First-principles data

| Compound | Symmetry | Theory | Remark | Result |
|---|---|---|---|---|
| NaY(SeO3)2 | #33 | DFT-r2SCAN | - | electronic permittivity by r2SCAN 3.26 |
| Cd2GeSiAs4 | #82 | r2SCAN+rVV10 | - | density 5.35 g/cm³; energy above competing phases 0 meV/atom; cohesive energy 3.13 eV/atom |
| chalcopyrite LiAlTe2 | - | r2SCAN's bands fitted to HSE06's (with spin-orbit coupling) | - | band gap of the bands used, in HSE06 with spin-orbit coupling 2.89 eV |
| Cd2SnSiN4 | Pmn21 | DFT-r2SCAN | - | lattice thermal conductivity along a at 300 K by the Boltzmann equation in r2SCAN 23.60 W/(m K); lattice thermal conductivity along b at 300 K by the Boltzmann equation in r2SCAN 16.77 W/(m K); lattice thermal conductivity along c at 300 K by the Boltzmann equation in r2SCAN 21.21 W/(m K); free path beyond which half of the heat is carried at 300 K by the Boltzmann equation in r2SCAN 202.3 nm; mean lattice thermal conductivity with one isotope of each element at 300 K by the Boltzmann equation in r2SCAN 21.72 W/(m K); share of the heat-carrying phonons' scattering that is by four-phonon collisions at 300 K by the Boltzmann equation in r2SCAN 5.4 % |
| Sc2Cu5Al5 | #47 | Meep, on r2SCAN | - | wire-grid extinction ratio at 365 nm 33.2 dB; wire-grid transmittance at 365 nm 66 % |
| HfV2O6 | Pbcn | DFT-HSE06 | - | calculated least direct gap 2.21 eV; density 6.84 g/cm³; energy above competing phases 30 meV/atom |
| Zn2SbI | #122 | strained cells' stresses (r2SCAN) | - | longitudinal modulus, as AMSET was given it 51 GPa |
| Mg2TiO4 | #91 | TASK | - | calculated excess of the least direct gap over the band gap in TASK 0.00 eV |
| La2GaAlO6 | #148 | DFT-r2SCAN | without LO-TO splitting | highest zone-center phonon 743 cm-1 |
| SrPd3Bi2 | #12 | r2SCAN+rVV10 | - | formation energy -0.6 eV/atom |
| SmRhSn | #189 | r2SCAN, for the best-conducting or the mean polarisation | above a zero of ε1 at 0.88 eV that is too damped to count | energy of the lowest plasmon for the best-conducting or the mean polarisation 14.54 eV |
| Ca5Sn2As6(110) slab | #55 | r2SCAN+rVV10 | - | surface energy 0.8 J/m2 |